Compound; Symmetry; System; Method; Remark; Result
carbon on the oxygen site with added hydrogen near the interface of a-HfO₂ on a-InGaZnO₄; -; at a depth of 1.0 Å in amorphous InGaZnO₄ from interface 2; HSE06; "one site in one model; one charge is only metastable; includes a wider rearrangement of the stack; this method missed its lab check"; Et − Ev (+3/+2), a-InGaZnO₄ 3.72 eV
hydroxylated β-Ga₂O₃(010) with 5.8 terminal and 5.8 bridging OH/nm²; -; "reaction O-Ga(NMe2)2* + H2O → O-Ga(NMe2)(OH)* + HNMe2 (co-reactant's ligand exchange; following O-H* + Ga(NMe2)3 → O-Ga(NMe2)2* + HNMe2; the grafted Ga is bonded to one O and one OH of the surface), slab model with a 1.37 nm² lateral cell"; rev-vdW-DF2//r2SCAN+rVV10; "r2SCAN+rVV10 missed its lab check on barriers; a higher saddle may lie on the way; other bonds change too; the path ends above the lowest product, and the step's own rise may be far lower; the saddle covers only a later part of the step"; overall energy barrier including desorption (largest rise from any state to a later one) 0.83 eV
amorphous In-Zn oxide (In:Zn = 1:2); -; "In atom (bonded to 6 O; 3.84 Å from the defect) at an O vacancy (charge 0; the missing O was bonded to 2 In and 1 Zn; nearest metals In at 1.6 Å, Zn at 1.6 Å, In at 2.1 Å, Zn at 2.9 Å and Zn at 3.2 Å)"; r2SCAN; "not checked against measurements; a learned potential made the glass; with the core hole its sign may differ"; "initial-state In 1s core-level shift (CLS) from the mean In binding energy in the defect-free film -0.24 eV; defect-induced initial-state shift in the In 1s binding energy of the same atom -0.05 eV"
HfN; Fm-3m; substitutional In impurity at the Hf site (In_Hf); RPBE on r2SCAN geometries; not checked against measurements; heat of solution of indium (references: bulk In and bulk Hf) 5.08 eV
reaction Cu(dmap)2* → Cu(CH₃N(CH₃)CH₂CH(CH₂)O)(dmap)* + H* on Al-terminated θ-CuAl₂(001) precovered with 5.5 C₂H₅ per nm²; -; 1.83 nm² cell, dmap: 1-dimethylamino-2-propoxide; harmonic transition-state theory on optB88-vdW//rev-vdW-DF2; "the same calculation in rev-vdW-DF2 missed its lab check on clean surfaces' barriers; the surface itself rearranges; the layer rearranges into a higher form than its reference, and a lower one may exist; may be too fast, as any rise to the separated fragments isn't counted"; log10(sr) at 300 °C, with sr the reactive sticking coefficient without blocking by the layer -9.0
gaseous B(CH2Ph)Cl2; -; name: (benzyl)dichloroborane; binary-encounter-Bethe (BEB) theory on G0W0 levels//ωB97X-D3(BJ); not checked against measurements; peak position of the electron-impact ionization cross section 71 eV
amorphous WO3; -; reaction W-O + HF → W-F + H-O of one molecule with one W-O bond, at one 1.76 Å bond picked for a low product, with the attacked W bonded to 5 O, and the leaving O to 2 W at an angle of 126° to the bond, in the product; r2SCAN+rVV10; "a learned potential made the glass; its cells are open ones, with large voids; the molecule falls apart with no barrier"; "r(W_attacked–O_leaving) 2.26 Å; d(W–F) between the attacked atom and the F from the molecule 1.89 Å; distance d(F–H) between the molecule's F and the H being transferred 2.30 Å; distance between the leaving O and the transferred H 0.97 Å"
In-Zn-O in the amorphous phase (In:Zn at. ratio 1:3); -; "In atom (neighbours O at 2.09, 2.12, 2.22 and 2.31 Å; H at 1.75 Å; nearest metal In at 3.13 Å; 1.75 Å from the defect) at an O vacancy holding two H (charge +2; as one H on metal and a hydroxyl; the missing O was bonded to 3 In and 1 Zn; nearest metals Zn at 1.7 Å, In at 2.0 Å, In at 2.6 Å, In at 3.0 Å and In at 3.6 Å)"; r2SCAN; "such values missed their lab check, which had only other elements; a learned potential made the glass"; "¹¹⁵In C_Q -258 MHz; EFG asymmetry parameter η 0.79"
an SnS-type monolayer of PbSnS2 (Sn and S above, Pb and S below); -; relaxed from a polar start; HSE06 on r2SCAN+rVV10 geometries; not checked against measurements; "VBM relative to the vacuum level above, at 0.80 of the Γ–X line measured from Γ -5.148 eV; vacuum-aligned CBM at fractional position 0.85 along Γ→Y (top-side vacuum reference) -3.055 eV"
PH₃ on H-terminated 4H-SiC(000-1), all top-layer C dangling bonds capped by H; -; 1.02 intact molecules per nm²; rev-vdW-DF2//r2SCAN+rVV10; not checked against measurements; adsorbate binding energy Eb (more negative = stronger binding) -0.16 eV
In₂O₃ in the amorphous state; -; In atom (bonded to 5 O at 2.06 to 2.23 Å), quenched, defect-free, sample ID 5; r2SCAN; "such values missed their lab check, which had only other elements; a learned potential made the glass"; "¹¹⁵In C_Q -255 MHz; EFG asymmetry parameter η 0.84"
rock-salt MgO; -; pair made of a substitutional Al impurity at the Mg site and a missing Mg atom (Al_Mg–v_Mg), charge +1, spin 1, about C2v symmetry, nucleus: Mg with 6 O at 2.05 to 2.14 Å, 2.14 Å from the atom with the most spin, mean of 4 alike; PBEsol on HSE06 geometries; the sign means little, as η is near 1; magnesium-25 quadrupole coupling constant eQV_zz/h -1.65 MHz
TiC; Fm-3m; Rh diffusion by exchange with a vacancy, substitutional on the Ti site, paired with V_Ti; optB86b-vdW on r2SCAN geometries; "the same calculation in r2SCAN missed its lab check; an upper bound; a lower path may be missing"; extrinsic diffusion activation energy (fixed vacancy concentration) 4.30 eV
surface-hydroxylated m-HfO₂(-111) (2.3 OH_t and 2.3 OH_br per nm²); -; "C atom (bonded to N and 3 C; one of 2 alike) of intact adsorbed W(NtBu)2(NMe2)2, areal coverage of 0.57 per square nanometer"; HSE06 ΔSCF on r2SCAN+rVV10 geometries; "its lab check passed, but had no case like this; at best metastable, as a reacted form is lower"; C 1s binding energy (referenced to the vacuum level of the adsorbate-free surface, calibrated to one measured line) 291.18 eV
orthorhombic Hf0.5Zr0.5O2(100) on amorphous SiO2; -; "Zr atom (bonded to 6 O at 1.99 to 2.79 Å and 1 Cl at 2.50 Å; bonded to the added Cl; 1.5 Å into the orthorhombic Hf0.5Zr0.5O2 from the interface) at an O vacancy with added Cl (charge +1; 0.1 Å into the amorphous SiO2 from the interface) in a stack"; HSE06; "one small model of the interface; the alloy is an ordered stand-in"; ground-state IAO charge of Zr 1.56 e
clean rhodium (111) surface; -; ordered monolayer of the phosphonic acid C11H25O4P (R-PO(OH)2 → RPO3H* + ½ H2, R = 11-hydroxyundecyl), areal density 4.02 nm⁻², 1-molecule supercell; rev-vdW-DF2; not checked against measurements; "per-molecule reaction energy ΔEr (from the uncoated surface and gaseous reactant, ΔEr < 0 favorable) -2.42 eV; monolayer formation energy per unit area from the uncoated surface and the gas (negative if favourable) -9.7 eV/nm²; work function of the unfunctionalized surface 5.46 eV"
Si at the coincidence interface of Ru(0001) with TiN(001); -; one solute atom per 1.01 nm², matched at 16:11 surface cells, rotated by 4.3°, TiN strained by 3.1% and -0.2%; r2SCAN; "not checked against measurements; an idealized interface, with no sites tried inside the TiN"; energy change on moving the solute from a substitutional site in bulk Ru to the most stable segregation site -1.22 eV
silicon dangling bond back-bonded to three carbon atoms near the interface of SiO₂ with the (11-20) face of 4H-SiC; -; 0.8 Å into the 4H-SiC from interface 1, total charge +1, reaction: Si-H + H in a bond of the channel → bare Si + H2; r2SCAN; "one path at one site in one model; the bonds that change differ from those named; the H2 is bound to the site; may include a change elsewhere in the stack; only H's modes are counted; the same calculation in HSE06 missed its lab check"; "zero-point energy correction to the forward activation energy, with hydrogen -0.148 eV; ΔZPE of the forward barrier for D -0.105 eV; zero-point contribution to the barrier of the back reaction with hydrogen -0.029 eV; zero-point contribution to the barrier of the back reaction with deuterium -0.021 eV; ZPE correction to the reaction energy (H) -0.119 eV; ZPE(final state) − ZPE(initial state), D isotope -0.084 eV"
RuTi; Pm-3m; substitutional Sc impurity at the Ru site (Sc_Ru); r2SCAN; -; "Bader charge on Sc 1.24 e; Sc magnetic moment 0 Bohr magnetons; relaxation volume ΔV_rel 7.7 Å3; closest Sc-Ti contact 2.74 Å; closest Sc-Ru contact 3.06 Å"
In-Ga-O in the amorphous phase (In:Ga at. ratio 1:2); -; "Ga atom (bonded to 4 O; 3.61 Å from the defect) at an O vacancy holding one H (charge -1; as H on metal; the missing O was bonded to 3 Ga; nearest metals Ga at 1.9 Å, Ga at 2.1 Å, Ga at 2.4 Å, Ga at 2.7 Å and Ga at 3.4 Å)"; LAK on r2SCAN geometries; "such values missed their lab check; a learned potential made the glass; it may ionize in a larger cell; metals trap two of the electrons, and in HSE06 such forms are almost never as stable as charge +1; the sign means little, as η is near 1"; gallium-71 quadrupolar coupling C_Q -28.5 MHz
wet-chemical scission of the organosilicate low-k model compound Si(CH₃)₂(OH)–OSi(OH)₃ at its Si–O bond by HF₂⁻ plus NH₄⁺ in aqueous medium; -; reactants plus 3 explicit H2O, preformed etchant complex conc. 1 M, associative mechanism; PBE0-D3(BJ)/SMD//B3LYP-D4; "this method missed its lab check; the change with temperature is unreliable"; common logarithm of the transition-state theory (TST) rate per bond per second with 1 molar pre-associated etchant at 80 °C 0.8
Si dangling bond (backed by two Si and one O) with added H near the interface of SiO2 on Si(001) under 1.5% biaxial tension; -; distance from interface 2 into the Si: 0.8 Å; HSE06; "one site in one model; a lower structure may be missing; this method missed its lab check"; "detachment energy of hydrogen as a free atom, with the charge state staying at 0 3.36 eV; E_bind (isolated H atom reference, EF = E_VBM(Si), > 0 if bound) 2.91 eV; dissociation energy to release a free H atom with the Fermi level at midgap of Si (positive if bound) 3.35 eV; binding energy relative to an isolated H atom with the Fermi level at the Si conduction band minimum (positive = bound) 3.36 eV"
monoclinic ZrO2; P21/c; Re on Zr's site, charge +3, atom: Zr with 7 O at 2.04 to 2.31 Å, 4.0 Å from the defect; PBEsol ΔSCF on r2SCAN geometries; such values missed their lab check, which had only other elements; Zr 3d XPS chemical shift relative to the defect-free host 0.66 eV
gas-phase reaction PtClF(CO)₂ + HF → PtF₂(CO)₂ + HCl; -; -; transition-state theory with Eckart tunneling on ωB97M-V//ωB97X-D3(BJ); this method missed its lab check on rates; "log10 of the per-collision reaction probability at 100 °C in the high-pressure limit -15.8; log10 of the per-collision reaction probability at 200 °C in the high-pressure limit -13.4; log10 of the per-collision reaction probability at 300 °C in the high-pressure limit -11.8; log10 of the per-collision reaction probability at 400 °C in the high-pressure limit -10.6"